Computed values

GGA-PBE predicts that a V$_{Ga}^{0}$ center (site 1 of 2) in trigonal InGa$_{2}$Al$_{3}$N$_{6}$ (space group P3m1) (48-atom supercell) has a mean outward relaxation of the nearest neighbours around the defect of 0.192 Å and a greatest distance moved by any host atom of 0.213 Å. r²SCAN gives a Ti$_{Pt}^{0}$ center in α-TiPt (32-atom supercell) a mean outward relaxation of the nearest neighbours around the defect of 0.052 Å and a greatest distance moved by any host atom of 0.149 Å. r²SCAN gives a V$_{Th}^{0}$ center (next to 4 Ge and 3 Si) in orthorhombic ordered ThSi$_{0.5}$Ge$_{0.5}$ (space group Pmc2$_{1}$) (32-atom supercell) a mean outward relaxation of the nearest neighbours around the defect of 0.036 Å and a greatest distance moved by any host atom of 0.241 Å. r²SCAN predicts that a neutral Te vacancy in K2Te (space group Fm-3m) (24-atom cell) has a mean outward relaxation of the nearest neighbours around the defect of 0.034 Å and a greatest distance moved by any host atom of 0.034 Å. GGA-PBEsol predicts that a V$_{H}^{0}$ center in NaCl-type LiH (54-atom supercell) has a mean outward relaxation of the nearest neighbours around the defect of 0.053 Å and a greatest distance moved by any host atom of 0.053 Å. rev-vdW-DF2 gives a W$_{Se}^{0}$ center in trigonal WMoSeTe$_{3}$ (space group P3m1) (24-atom supercell) a mean outward relaxation of the nearest neighbours around the defect of -0.168 Å and a greatest distance moved by any host atom of 0.171 Å. r²SCAN predicts that a V$_{Ge}^{0}$ center in orthorhombic TlGeI$_{3}$ (space group Cmcm) (30-atom supercell) has a mean outward relaxation of the nearest neighbours around the defect of 0.144 Å and a greatest distance moved by any host atom of 0.944 Å. GGA-PBEsol predicts that a V$_{O}^{0}$ center (site 4 of 8) in monoclinic ordered Hf$_{0.25}$Ti$_{0.75}$O$_{2}$ (space group Cm) (36-atom supercell) has a mean outward relaxation of the nearest neighbours around the defect of -0.033 Å and a greatest distance moved by any host atom of 0.134 Å. GGA-PBEsol gives a V$_{Si}^{0}$ center (next to 2 Co, 2 Ni and 6 Si) in orthorhombic CoNi$_{3}$Si$_{8}$ (space group Cmmm) (24-atom supercell) a mean outward relaxation of the nearest neighbours around the defect of -0.009 Å and a greatest distance moved by any host atom of 0.062 Å. r2SCAN+D3(BJ) predicts that a V$_{Sc}^{0}$ center in monoclinic ScTaS$_{6}$ (space group Pm) (32-atom supercell) has a mean outward relaxation of the nearest neighbours around the defect of -0.093 Å and a greatest distance moved by any host atom of 0.231 Å. r²SCAN predicts that a neutral Si vacancy in willemite-II Si3N4 (space group I-43d) (28-atom cell) has a mean outward relaxation of the nearest neighbours around the defect of 0.131 Å and a greatest distance moved by any host atom of 0.151 Å. GGA-PBEsol gives a V$_{Sn}^{0}$ center in rutile SnO$_{2}$ (24-atom supercell) a mean outward relaxation of the nearest neighbours around the defect of 0.088 Å and a greatest distance moved by any host atom of 0.101 Å. GGA-PBE gives a V$_{Y}^{0}$ center in tetragonal InYAl$_{2}$N$_{4}$ (space group P$\bar{4}$2m) (32-atom supercell) a mean outward relaxation of the nearest neighbours around the defect of 0.086 Å and a greatest distance moved by any host atom of 0.141 Å. r²SCAN predicts that a neutral Sb vacancy (site 1 of 2) in Al7P3As2Sb2 (space group R3m) (56-atom cell) has a mean outward relaxation of the nearest neighbours around the defect of -0.226 Å and a greatest distance moved by any host atom of 0.445 Å. r²SCAN predicts that a neutral Na vacancy in Na2H (space group P-3m1) (27-atom cell) has a mean outward relaxation of the nearest neighbours around the defect of 0.210 Å and a greatest distance moved by any host atom of 0.211 Å. r2SCAN+D3(BJ) gives a V$_{S}^{0}$ center (site 1 of 3) in monoclinic Bi$_{2}$Sb$_{2}$S$_{3}$Te$_{3}$ (space group Cm) (30-atom supercell) a mean outward relaxation of the nearest neighbours around the defect of -0.098 Å and a greatest distance moved by any host atom of 0.225 Å.